- Bi1 Cu1 Sr1 [P6₃/mmc, No. 194], (112̄0) face, 4.6 Å film: HSE12 computed smallest valence-to-conduction band gap at the same k-point 1.579 eV
- Pt7Pd [Fm-3m], Al substituting for Pt (next to 12 Pt), 1 in 28: LDA (remark: doubtful: it includes the strain energy of another functional's geometry) substitutional energy -3.0 eV